compound; symmetry; case; theory; remark; result
VRuCoNi; Pmmm; -; DFT-LDA; -; "electronic density of states near the Fermi level (within about 0.2 eV) 1.000 states/eV per atom; ⟨vF⟩ 2.718 10⁵ m/s; spin polarisation near the Fermi level 2.32 %; largest single-site spin moment (m_max) 0.114 Bohr magnetons"
CoFeSc; #74; -; GAM; -; "electronic density of states near the Fermi level (within about 0.2 eV) 0.748 states/eV per atom; spin polarisation near the Fermi level -43.46 %; largest single-site spin moment (m_max) 2.579 Bohr magnetons"
Nb₂Te₆W; #12; -; rev-vdW-DF2; doubtful; electronic density of states near the Fermi level (within about 0.2 eV) 0.370 states/eV per atom
FeMnZn₄; #71; -; HSE; -; "electronic density of states near the Fermi level (within about 0.2 eV) 0.223 states/eV per atom; spin polarisation near the Fermi level -28.43 %; largest single-site spin moment (m_max) 4.028 Bohr magnetons"
Mo3Au5; Cmmm; at 6 GPa; DFT-LDA; -; electronic density of states near the Fermi level (within about 0.2 eV) 1.132 states/eV per atom
Ni₆SbTi; #123; -; TPSS; -; electronic density of states near the Fermi level (within about 0.2 eV) 0.522 states/eV per atom
AlHf₂MgNi₄; #164; -; GGA-PBEsol; -; electronic density of states near the Fermi level (within about 0.2 eV) 0.634 states/eV per atom
Ge₃Ir₂Ni₂Si; #6; under biaxial strain of -1.5% in the (010) plane; GGA-PBEsol; -; "electronic density of states near the Fermi level (within about 0.2 eV) 0.286 states/eV per atom; E(ε) − E(0) 4.694 meV per atom; average in-plane normal stress (+ tensile, − compressive) -3.445 GPa"